Simulation summary

hexagonal MoSi₂C₃ [P6₃mc], Cuᵢ⁰, 48-atom supercell, elemental reference states by PET-OMAD-S (machine-learned potential) -> defect formation energy 2.6 eV
triclinic Pb₃S₂Te [P1̄], V_Pb⁰ (next to 3 S and 3 Te), 24-atom supercell, elemental reference states by r2SCAN+SOC (remark: doubtful: it includes the strain energy of another functional's geometry) -> defect formation energy 1.9 eV